Task: estimate the revPBE result for Mo$_{3}$Al (Immm, orthorhombic).
Answer: electronic DOS in a window of about ±0.2 eV centered on the Fermi energy 0.767 states/eV per atom and mean Fermi speed 3.700 10⁵ m/s

Task: estimate the LDA result for the (001) surface of orthorhombic platinum monosilicide (Pnma, orthorhombic) (thickness t = 12.0 Å) (remark: doubtful: it includes the strain energy of another functional's geometry).
Answer: γ$_{surf}$ 1.8 J/m^2